Computed values

triclinic NpB6O12 (P1, No. 1) was studied in r2SCAN+rVV10 (remark: the magnetic order is undecided), where its maximum atomic magnetic moment μ_max equals 0.78 μ_B, its magnetization equals 0.00 T and its lowest energy among non-FM spin configurations, referenced to FM equals 0.0 meV per magnetic atom. Within r2SCAN+U, tetragonal MgVO2 (I41/amd, No. 141) is found to have a maximum atomic magnetic moment μ_max of 2.19 μ_B, a magnetization of 0.00 T and a lowest energy among non-FM spin configurations, referenced to FM of -227.5 meV per magnetic atom. Within DFT-r2SCAN, triclinic MnSn2V8WO28 (P-1, No. 2) is found to have a maximum atomic magnetic moment μ_max of 3.95 μ_B, a magnetization of 0.00 T and a lowest energy among non-FM spin configurations, referenced to FM of -1 meV per magnetic atom. rhombohedral Cs2Zr9C6Bi2Te2 (R-3, No. 148) was studied in DFT-r2SCAN (remark: the magnetic order is undecided), where its maximum atomic magnetic moment μ_max equals 0.06 μ_B, its magnetization equals 0.03 T and its modulus of the electron spin polarization P(EF) equals 19 %. orthorhombic SrGd2HfO6 (Cmc21, No. 36) was studied in DFT-r2SCAN, where its maximum atomic magnetic moment μ_max equals 6.81 μ_B, its magnetization equals 0.00 T and its lowest energy among non-FM spin configurations, referenced to FM equals -1 meV per magnetic atom. pyrite-type PdF2 was studied in DFT-HSE06, where its maximum atomic magnetic moment μ_max equals 1.46 μ_B, its magnetization equals 0.00 T and its lowest energy among non-FM spin configurations, referenced to FM equals -50 meV per magnetic atom. Within DFT-r2SCAN, tetragonal Cu4NiAl3S8 (P-4, No. 81) (remark: the magnetic order is undecided) is found to have a maximum atomic magnetic moment μ_max of 1.33 μ_B and a magnetization of 0.00 T. Within DFT-r2SCAN, cubic Ti2B (Fm-3m, No. 225) (remark: the magnetic order is undecided) is found to have a maximum atomic magnetic moment μ_max of 0.35 μ_B, a magnetization of 0.00 T, a modulus of the electron spin polarization P(EF) of 0.00 % and a lowest energy among non-FM spin configurations, referenced to FM of -4 meV per magnetic atom. rhombohedral MnSeO4 (R-3, No. 148) was studied in r2SCAN+U+rVV10, where its maximum atomic magnetic moment μ_max equals 4.20 μ_B, its magnetization equals 0.00 T and its lowest energy among non-FM spin configurations, referenced to FM equals -69 meV per magnetic atom. As measured, MnSeO4 (CuSO4 type, Pnma) has an ordered moment of 5 μB (for Mn, neutron diffraction). tetragonal Ti17Si7 (I422, No. 97) was studied in DFT-r2SCAN (remark: the magnetic order is undecided), where its maximum atomic magnetic moment μ_max equals 0.40 μ_B, its magnetization equals 0.05 T, its modulus of the electron spin polarization P(EF) equals 7 % and its lowest energy among non-FM spin configurations, referenced to FM equals -3 meV per magnetic atom. Within r2SCAN+rVV10, Mo4O11 (R-3m) (remark: the magnetic order is undecided) is found to have a maximum atomic magnetic moment μ_max of 0.16 μ_B, a magnetization of 0.03 T, a modulus of the electron spin polarization P(EF) of 5 % and a lowest energy among non-FM spin configurations, referenced to FM of 2 meV per magnetic atom. trigonal SnNb2S6 (P-3m1, No. 164) was studied in r2SCAN+rVV10 (remark: the magnetic order is undecided), where its maximum atomic magnetic moment μ_max equals 0.45 μ_B, its magnetization equals 0.10 T, its modulus of the electron spin polarization P(EF) equals 80 % and its lowest energy among non-FM spin configurations, referenced to FM equals 0.0 meV per magnetic atom. SrRuO3 (C2/m) was studied in DFT-r2SCAN (remark: the magnetic order is undecided), where its maximum atomic magnetic moment μ_max equals 0.89 μ_B, its magnetization equals 0.12 T and its modulus of the electron spin polarization P(EF) equals 85 %. Experimentally, SrRuO3 (orthorhombic perovskite, Pnma) has a saturation magnetisation of 0.201 T (low-temperature value). Experimentally, SrRuO3 (perovskite, Pnma) has an ordered moment of 1.4 μB (for Ru, neutron diffraction). triclinic NaCrF6 (P-1, No. 2) was studied in r2SCAN+U+rVV10 (remark: the magnetic order is undecided), where its maximum atomic magnetic moment μ_max equals 0.86 μ_B, its magnetization equals 0.11 T and its lowest energy among non-FM spin configurations, referenced to FM equals 0.4 meV per magnetic atom. Within DFT-r2SCAN, LiLa2NiO6 (R-3) is found to have a maximum atomic magnetic moment μ_max of 0.15 μ_B, a magnetization of 0.11 T, a modulus of the electron spin polarization P(EF) of 98 % and a lowest energy among non-FM spin configurations, referenced to FM of 7.2 meV per magnetic atom. Within DFT-r2SCAN, Co2SnSb (P-6m2) is found to have a maximum atomic magnetic moment μ_max of 1.30 μ_B, a magnetization of 0.00 T, a modulus of the electron spin polarization P(EF) of 0.00 % and a lowest energy among non-FM spin configurations, referenced to FM of -10 meV per magnetic atom.